- orthorhombic Mg2Rh3In [Cmmm], (100) surface plane, 11.0 Å film: BEEF-vdW (remark: doubtful: it includes the strain energy of another functional's geometry) γ_surf 1.55 J m⁻²
- HfCoGe [Pnma], (100) surface, 6.4 Å film: HSE06 (remark: doubtful: it includes the strain energy of another functional's geometry) γ_surf 2.24 J m⁻²